Compound & System & Functional & Remark & Result \\
\hline
the aqueous cleavage of the Si-Si bond of Si(SiH3)2F-SiH3 (a cluster model of silicon) by OH⁻ with N(CH3)4⁺ & 3 further explicit waters, etchant at 1 mol/L, its parts already together, associative path & LC-ωPBE-D3(BJ)/SMD//B3LYP-D4 & this method missed its lab check; the change with temperature is unreliable & decadic logarithm of the Eyring–Polanyi rate per bond in s⁻¹ at 80 °C with the pre-formed etchant complex at 1 mol dm⁻³ 6.8 \\
the aqueous cleavage of the Sn-O bond of Sn(OH)3-OIn(OH)2(H2O) (a cluster model of an oxide of In, Ga, Zn or Sn, such as IGZO or ITO) by HF2⁻ & 3 further explicit waters, etchant at 1 mol/L, a path on which the metal first binds the new group & LC-ωPBE-D3(BJ)/SMD//B3LYP-D4 & this method missed its lab check; the change with temperature is unreliable; the metal has fewer neighbors than in many solids, so may react far more easily than its film; the metal may hold too few waters; ωB97M-V's barriers on metals are below measured ones; forms with a further bridge, which can be much lower, were left out & log₁₀(k_TST/s⁻¹) per bond (80 °C, [etchant] = 1 M) 2.4 \\
aqueous-phase oxidation of InCl2(H2O)-SbH2 (a model cluster for InSb) with H2O2 at the In-Sb bond & 3 further explicit waters, etchant at 1 mol/L, multistep oxidation & ωB97M-V/SMD//B3LYP-D4 & this method missed its lab check; the metal has fewer neighbors than in many solids, so may react far more easily than its film; the metal may hold too few waters; ωB97M-V's barriers on metals are below measured ones & log₁₀(k_TST/s⁻¹) per bond (25 °C, [etchant] = 1 M) -8.2 \\
the aqueous cleavage of the In-As bond of In(OH)2(H2O)-AsH2 (a cluster model of InAs) by acid hydrolysis with H3O⁺ & 2 further explicit waters, etchant at 1 mol/L, hydrolysis & r²SCAN-D4/SMD//B3LYP-D4 & this method missed its lab check; the change with temperature is unreliable; the metal has fewer neighbors than in many solids, so may react far more easily than its film; the metal may hold too few waters; ωB97M-V's barriers on metals are below measured ones & log₁₀(k_TST/s⁻¹) per bond (80 °C, [etchant] = 1 M) -0.7; log₁₀(k_TST/s⁻¹) per bond (160 °C, [etchant] = 1 M) 1.6 \\
Si-Si bond-breaking attack of OH⁻(aq) on the SiF3-SiH2OH cluster model of silicon & 3 further explicit waters, etchant at 1 mol/L, associative path & r²SCAN-D4/SMD//B3LYP-D4 & this method missed its lab check; the change with temperature is unreliable & log₁₀(k_TST/s⁻¹) per bond (80 °C, [etchant] = 1 M) -2.3 \\
wet-etch step in which aqueous OH⁻ breaks the Ge-Si bond of the SiGe cluster model GeH2(SiH3)-SiH3 & 4 further explicit waters, etchant at 1 mol/L, direct path with no adduct & r²SCAN-D4/SMD//B3LYP-D4 & this method missed its lab check; the change with temperature is unreliable; ωB97M-V's barriers for Ge and SiGe are far above those from measured etch rates & log₁₀(k_TST/s⁻¹) per bond (80 °C, [etchant] = 1 M) -7.1 \\
the aqueous cleavage of the Si-N bond of SiF3-NHSi(NH2)3 (a cluster model of silicon nitride) by HF & 3 further explicit waters, etchant at 1 mol/L, associative path & r²SCAN-D4/SMD//B3LYP-D4 & this method missed its lab check; the change with temperature is unreliable; another path, with a much lower barrier, may be taken instead; ωB97M-V's Si-N barriers are far below those from measured etch rates & log₁₀(k_TST/s⁻¹) per bond (80 °C, [etchant] = 1 M) 7.4 \\
aqueous oxidation of the Si-Sb bond of Si(OH)3-SbH2 (a cluster model of antimony-doped silicon) by H2O2 & 3 further explicit waters, etchant at 1 mol/L, multistep oxidation & PBE0-D3(BJ)/SMD//B3LYP-D4 & this method missed its lab check; the change with temperature is unreliable & log₁₀(k_TST/s⁻¹) per bond (80 °C, [etchant] = 1 M) -1.2 \\
rupture of the Zr–O linkage of Zr(OSiH3)2(OH)–OSiH3 (a molecular model of zirconium silicate) on reaction with H3PO4 in water & 3 further explicit waters, etchant at 1 mol/L, a path on which the metal first binds the new group & ωB97M-V/C-PCM//B3LYP-D4 & this method missed its lab check; the change with temperature is unreliable; the metal has fewer neighbors than in many solids, so may react far more easily than its film; the metal may hold too few waters; ωB97M-V's barriers on metals are below measured ones; forms with a further bridge, which can be much lower, were left out & log₁₀(k_TST/s⁻¹) per bond (80 °C, [etchant] = 1 M) 3.1; log₁₀(k_TST/s⁻¹) per bond (160 °C, [etchant] = 1 M) 5.0 \\
aqueous-phase oxidation of AlCl2(H2O)-AsH2 (a model cluster for AlAs) with Br2 at the Al-As bond & 3 further explicit waters, etchant at 1 mol/L, multistep oxidation & r²SCAN-D4/SMD//B3LYP-D4 & this method missed its lab check; the change with temperature is unreliable; rough, as its top isn't a saddle; the metal has fewer neighbors than in many solids, so may react far more easily than its film; the metal may hold too few waters; ωB97M-V's barriers on metals are below measured ones & log₁₀(k_TST/s⁻¹) per bond (80 °C, [etchant] = 1 M) 12.5 \\
reaction of NH2OH, via its O atom, with the MoO3 cluster model MoO2(OH)-OMoO2OH that breaks the Mo–O bond in aqueous solution & 3 further explicit waters, etchant at 1 mol/L, a path on which the metal first binds the new group & PBE0-D3(BJ)/SMD//B3LYP-D4 & this method missed its lab check; the change with temperature is unreliable; the metal has fewer neighbors than in many solids, so may react far more easily than its film; the metal may hold too few waters; ωB97M-V's barriers on metals are below measured ones; forms with a further bridge, which can be much lower, were left out & log₁₀(k_TST/s⁻¹) per bond (80 °C, [etchant] = 1 M) 7.8 \\
H3PO4-promoted Si–N hydrolysis of SiH(NH2)2-NHSiH3 (H-rich nitride/polysilazane cluster model) in water & 3 further explicit waters, etchant at 1 mol/L, associative path & ωB97M-V/C-PCM//B3LYP-D4 & this method missed its lab check; the change with temperature is unreliable; probably overstates the barrier, as another protonated group would leave first; another of the molecules may react from a side branch more easily; ωB97M-V's Si-N barriers are far below those from measured etch rates & log₁₀(k_TST/s⁻¹) per bond (80 °C, [etchant] = 1 M) 3.0; log₁₀(k_TST/s⁻¹) per bond (160 °C, [etchant] = 1 M) 4.6 \\
Si-C bond breaking by HF in the water-solvated Si(OH)3-CH3 cluster model of a low-permittivity organosilicate & 2 further explicit waters, etchant at 1 mol/L, associative path & DLPNO-CCSD(T)/CBS//B3LYP-D4 plus ωB97M-V/SMD solvation & this method missed its lab check; the change with temperature is unreliable & log₁₀(k_TST/s⁻¹) per bond (80 °C, [etchant] = 1 M) -15.2 \\
wet-etch step in which aqueous HF2⁻ breaks the Ge-Si bond of the SiGe cluster model GeH2F-SiH3 & 3 further explicit waters, etchant at 1 mol/L, associative path & r²SCAN-D4/SMD//B3LYP-D4 & this method missed its lab check; the change with temperature is unreliable; rough, as its top isn't a saddle; ωB97M-V's barriers for Ge and SiGe are far above those from measured etch rates & log₁₀(k_TST/s⁻¹) per bond (80 °C, [etchant] = 1 M) -10.1 \\
cleavage of the Mo–O bond by aqueous Cl⁻ in the MoO2(OH)-OMoO2OH cluster model of MoO3 & 3 further explicit waters, etchant at 1 mol/L, a path on which the metal first binds the new group & PBE0-D3(BJ)/SMD//B3LYP-D4 & this method missed its lab check; the change with temperature is unreliable; the vibrations don't confirm a saddle; the metal has fewer neighbors than in many solids, so may react far more easily than its film; the metal may hold too few waters; ωB97M-V's barriers on metals are below measured ones; forms with a further bridge, which can be much lower, were left out & log₁₀(k_TST/s⁻¹) per bond (80 °C, [etchant] = 1 M) 9.2 \\
cleavage of the W–O bond by HF in water for the WO2(OH)-OWO2OH cluster model of WO3 & 6 further explicit waters, etchant at 1 mol/L, a path on which the metal first binds the new group & LC-ωPBE-D3(BJ)/SMD//B3LYP-D4 & this method missed its lab check; the change with temperature is unreliable; the metal has fewer neighbors than in many solids, so may react far more easily than its film; the metal may hold too few waters; ωB97M-V's barriers on metals are below measured ones; forms with a further bridge, which can be much lower, were left out & log₁₀(k_TST/s⁻¹) per bond (80 °C, [etchant] = 1 M) 3.6 \\